First-principles data

| Formula | Case | Theory | Average length of the bonds undergoing the stretching vibration [Å] |
|---|---|---|---|
| hydroxylated α-cristobalite SiO2(101) (single silanols, 4.9 OH/nm²) | band of the antisymmetric Si-O stretch of O bonded to two Si (one mode per cell) at the reacting site before the step O-SiH3* + H2O → O-SiH2(OH)* + H2 (earlier: SiH3(NiPr2) binds at O-H and loses NiPr2 as HNiPr2), slab model with a cell area of 1.6 nm² | rev-vdW-DF2 | 1.631 |